Compound & System & Theory & r$_{min}$(Re-Re) within the cluster [angstrom] & d$_{min}$(Cu_surf) [angstrom] & sum of the Bader charges of the cluster atoms [e] & net spin magnetization of the cluster by Hirshfeld partitioning [μB] & Cluster–substrate binding energy excluding the relaxation of the detached cluster (positive = bound) [eV] \\
\hline
a 3-atom Re cluster on Cu(100) & lowest flat-lying form & r²SCAN+rVV10 & 2.28 & 2.49 & 0.10 & 2.5 & 8.90 \\